stannite Cu$_2$MgSnS$_4$ | r²SCAN+rVV10 | magnetization M: 0.00 μ_B/atom